At the SevenNet-l3i5 (machine-learned potential) level, Hg4MgTe5 (R3m) shows a V/N of 36.6 Å³/atom.